At the HSE06 on r2SCAN geometries level, Cu occupying an interstitial site at an APB on the (110) plane of AlAs (aluminum arsenide) [F-43m] (translated along the interface relative to the ideal geometry, total charge +1) (remark: not checked against measurements) shows a segregation energy (on the lowest site in the fault, negative if bound) of -0.094 eV.
At the r²SCAN level, nickel on the rhodium sublattice at the γ_us configuration for (111) slip by 1/6[11-2] in Rh [Fm-3m] (remark: not checked against measurements) shows a segregation energy (on the site nearest the fault plane, negative if bound) of -0.058 eV and a change in the fault energy per 1% of sites (estimated for a dilute random solution) of -3.5 mJ/m².
At the BEEF-vdW on rescaled rev-vdW-DF2 geometries level, As in place of one Ni atom 0.7 Å below the Ni-terminated δ-Ni2Si(100) surface (axes b < a < c, As relaxes off the site) (remark: the same calculation in rev-vdW-DF2 missed its lab check on pure metals; reference state: a host atom moved far off its site) shows a segregation energy (from the like site 3.8 Å deep, negative if this site is favored) of -1.79 eV.
According to HSE06 on r2SCAN geometries (VASP), interstitial helium at an intrinsic stacking fault on the (111) plane of AlN (aluminum nitride) [F-43m] (net charge 0 e) (remark: not checked against measurements) has a segregation energy (on the lowest site in the fault, negative if bound) of -0.332 eV.
At the RPBE on r2SCAN geometries level, Al-site Fe at the (111) superlattice intrinsic stacking fault in Al-Sc compound Al3Sc [Pm-3m] (one half-crystal displaced by 1/3[-1-12] relative to the other) (remark: not checked against measurements) shows a segregation energy (on the site nearest the fault plane, negative if bound) of -0.168 eV.
According to PBEsol on rescaled r2SCAN geometries (VASP), Zr on Si's site at the extrinsic stacking fault on (111) in Si [Fd-3m] (charge 0) (remark: not checked against measurements; a lower structure may be missing) has a segregation energy (on the site nearest the fault plane, negative if bound) of -0.569 eV.
According to r2SCAN+rVV10 on rescaled rev-vdW-DF2 geometries, Br in place of one Si atom in the top plane of the Si-terminated MnP-type RhSi(011) surface (lattice parameters b < a < c) (remark: the same calculation in rev-vdW-DF2 missed its lab check on pure metals; reference state: a whole plane shifted sideways, so it may depend on the slab's size) has a segregation energy (from the like site 4.2 Å deep, negative if this site is favored) of -3.14 eV.
According to BEEF-vdW on rescaled rev-vdW-DF2 geometries, Sb in place of one Zr atom 1.1 Å below the Si-terminated ZrSi2(021) surface (axes c < a < b, Sb relaxes off the site) (remark: the same calculation in rev-vdW-DF2 missed its lab check on pure metals; reference state: metastable, as a structure with a displaced host atom lies lower) has a segregation energy (from the like site 4.6 Å deep, negative if this site is favored) of -2.10 eV.
At the HSE06 on r2SCAN geometries level, substitutional S on the Si site at the (111) extrinsic stacking fault in SiC [F-43m] (net charge 0 e) (remark: not checked against measurements; a lower structure may be missing) shows a segregation energy (on the site nearest the fault plane, negative if bound) of 0.036 eV and a segregation energy (on the lowest site near the fault, negative if bound) of 0.023 eV.
At the RPBE on r2SCAN geometries level, antimony on the ruthenium sublattice at the γ_us configuration for (10-10) slip by 1/3[-12-10] in Ru [P63/mmc] (remark: not checked against measurements) shows a segregation energy (on the site nearest the fault plane, negative if bound) of -0.739 eV and a segregation energy (on the lowest site near the fault, negative if bound) of -0.756 eV.
At the RPBE on rescaled rev-vdW-DF2 geometries level, Ru in place of one Co atom 0.1 Å below the Co/Si-terminated CoSi(100) surface (remark: the same calculation in rev-vdW-DF2 missed its lab check on pure metals) shows a segregation energy (from the like site 4.3 Å deep, negative if this site is favored) of -0.31 eV.
At the r2SCAN+rVV10 on rescaled rev-vdW-DF2 geometries level, substitutional Zn at the Si site 2.1 Å below the Sc-terminated ScSi(010) surface (axes c < a < b) (remark: the same calculation in rev-vdW-DF2 missed its lab check on pure metals; run without spin, though it may be magnetic; reference state: run without spin, though it may be magnetic) shows a segregation energy (from the like site 5.4 Å deep, negative if this site is favored) of -0.16 eV.